Q: What does DFT-HSE06 give for Hf_Mg in cubic magnesium monoxide (space group #225) (charge 0, spin 1, about C2h symmetry, nucleus: O with 5 Mg at 2.03 to 2.18 Å and 1 Hf at 2.21 Å, 2.21 Å from the atom with the most spin, mean of 2 alike)?
A: The atomic p spin population ρp (PAW sphere) is 0.023 electrons.

Task: estimate the DFT-HSE06 result for La on Al's site next to Y on Al's site in α-Al2O3 (space group R-3c) (charge +1, spin 1/2, about C1 symmetry, nucleus: O with 2 Al at 1.88 to 1.95 Å, 1 O at 2.12 Å, 1 La at 2.20 Å and 1 Y at 2.26 Å, 2.12 Å from the atom with the most spin).
Answer: atomic p spin population ρp (PAW sphere) 0.363 electrons